1. 4H-SiC (P63mc, No. 186), Sc_{Si}-B_{Si} complex, 4H polytype, charge -1, spin 1/2, on the hexagonal site of Si and the quasi-cubic site of Si, about Cs symmetry, nucleus: B with 4 C at 1.69 to 1.82 Å, part of the defect, 1.69 Å from the atom with the most spin: r2SCAN on HSE06 geometries quadrupole coupling eQVzz/h of ¹¹B -0.43 MHz, net spin on the atom (in its Voronoi cell) -0.012 electrons
2. BN (F-43m, No. 216), point defect Co_{B}, charge 0, spin 1, about Cs symmetry, nucleus: B with 4 N at 1.51 to 1.57 Å, 2.63 Å from the atom with the most spin: HSE06 quadrupole coupling eQVzz/h of ¹¹B 0.24 MHz, field-gradient asymmetry η 0.77, net spin on the atom (in its Voronoi cell) 0.008 electrons, net s spin on the atom (in its PAW sphere) 0.001 electrons, net p spin on the atom (in its PAW sphere) 0.001 electrons
3. MgO, N_{O}-B_{Mg} complex, charge +1, spin 1/2, about Cs symmetry, nucleus: B with 2 O at 1.41 Å, 1 N at 1.44 Å and 3 Mg at 2.43 to 2.47 Å, part of the defect, 1.44 Å from the atom with the most spin: r2SCAN on HSE06 geometries (remark: this charge is never the stable one) quadrupole coupling eQVzz/h of ¹¹B 3.41 MHz, net spin on the atom (in its Voronoi cell) -0.013 electrons
4. β-Si3N4 (P63/m, No. 176), Ge_{Si}-B_{Si} complex, charge 0, spin 1/2, about Cs symmetry, nucleus: B with 4 N at 1.58 to 1.69 Å, part of the defect, 1.69 Å from the atom with the most spin: HSE06 quadrupole coupling eQVzz/h of ¹¹B 1.04 MHz, field-gradient asymmetry η 0.17, net spin on the atom (in its Voronoi cell) -0.012 electrons, net s spin on the atom (in its PAW sphere) -0.003 electrons, net p spin on the atom (in its PAW sphere) -0.012 electrons